{"compound": "diamond cubic Si", "space_group": "Fd-3m", "system": "Au on Si's site next to interstitial Fe, charge +1, spin 1, about Cs symmetry, nucleus: Au with 4 Si at 2.33 to 2.49 Å and 1 Fe at 2.59 Å, part of the defect, 2.59 Å from the atom with the most spin", "method": "HSE", "remark": "transition-metal guests' couplings missed their lab check; may be spin-contaminated; the orbital term is left out, and may be large", "principal component of the ¹⁹⁷Au HFC tensor with the smallest absolute value [MHz]": 15.1, "principal component of the ¹⁹⁷Au HFC tensor with the middle absolute value [MHz]": 29.9, "largest-magnitude ¹⁹⁷Au hyperfine A-tensor eigenvalue [MHz]": 32.7, "core-polarization contribution to the isotropic ¹⁹⁷Au hyperfine coupling [MHz]": 4.48}